1. trigonal Cl$_{3}$Fr$_{2}$K in P-3m1: SG4 (remark: doubtful) hole mass (harmonic mean over directions) 2.487 m_e
2. orthorhombic Bi$_{2}$S$_{2}$Se(010) surface in Immm, 13.8 Å film: rMS-RPBEl ionization energy 5.22 eV
3. monoclinic Cd$_{2}$InNaS$_{4}$ in Cm: vdW-DF-cx calculated band gap 1.15 eV
4. Ti4O in Pmmm, neutral Ti vacancy (site 2 of 6), 30-atom cell: PBEsol+DMFT largest lasting moment of a d shell in the paramagnet 0.247 μB, largest instantaneous moment of a d shell 1.670 μB
5. rhombohedral AuIn$_{2}$SbSn$_{2}$ in R-3m: PET-OMat-S (machine-learned potential) formation energy -0.04 eV/atom
6. monoclinic Ga$_{6}$SSe$_{3}$Te$_{2}$ in Cm: r²SCAN+D3(BJ) volume 26.0 Å³/atom
7. tetragonal C$_{3}$Si$_{2}$Ta(100) surface in I-4m2, 4.8 Å film: MS1 (remark: doubtful: it includes the strain energy of another functional's geometry) surface energy 1.99 J/m2
8. tetragonal AsIn$_{2}$La$_{5}$ in I4/mcm, antimony replacing arsenic (Sb$_{\mathrm{As}}$), 1 in 4: r²SCAN substitution energy 0.00 eV
9. monoclinic La$_{3}$Pt$_{2}$Si$_{4}$ in C2/m, neutral silicon interstitial (Si$_{\mathrm{i}}$), 27-atom cell, from the pure elements: AM05 (remark: doubtful: it includes the strain energy of another functional's geometry) formation energy 0.88 eV
10. trigonal Se$_{2}$Te$_{4}$Zr$_{3}$ in P-3m1, tin replacing zirconium (Sn$_{\mathrm{Zr}}$) (next to 6 Te), 1 in 12: rVV10 substitution energy 2.91 eV
11. tetragonal NbPdZn$_{2}$(110) surface in P4/mmm, 8.1 Å film: DFT-LDA (remark: doubtful) density of states within about 0.2 eV of the Fermi level 0.682 states/eV per atom
12. monoclinic Ga$_{3}$In$_{5}$S$_{3}$Se$_{5}$ in Cm: HSEsol calculated widest gap near the Fermi level 1.363 eV, calculated gap between filled and empty levels 1.363 eV
13. orthorhombic Mo$_{2}$TaW$_{5}$ in Pbam, neutral tungsten-site vacancy (V$_{\mathrm{W}}$) (site 3 of 3), 32-atom cell, from the pure elements: r²SCAN (remark: doubtful) formation energy 3.87 eV
14. orthorhombic AlNOZn(100) surface in Pca2$_{1}$, 13.7 Å film: HSE surface energy 1.63 J/m2
15. Pd6SnSb2 in P-62m, (10-10) surface, 12.9 Å film: HSE (remark: doubtful: it includes the strain energy of another functional's geometry) surface energy 1.05 J/m2
16. HfZrTaTiO8 in P2: SevenNet-l3i5 (machine-learned potential) formation energy -3.14 eV/atom